* gas-phase dissociation B(vinyl)3 → B(vinyl)2 + C2H3: CCSD(T)//ωB97X-D3(BJ) (remark: not checked against measurements) bond dissociation energy at 0 K 4.71 eV
* fragmentation of RuBr into ruthenium and bromine atoms in the vapor phase: ωB97M-V//ωB97X-D3(BJ) (remark: not checked against measurements; an atom's spin-orbit lowering may be too small) bond dissociation energy at 0 K 3.39 eV
* gas-phase dissociation Ga(NHMe) → Ga + NHMe: B2GP-PLYP-D3(BJ)//ωB97X-D3(BJ) (remark: not checked against measurements) bond dissociation energy at 0 K 3.39 eV
* gas-phase dissociation InMe(NMe3) → InMe + NMe3: r2SCAN-D4//ωB97X-D3(BJ) (remark: not checked against measurements) bond dissociation energy at 0 K 0.51 eV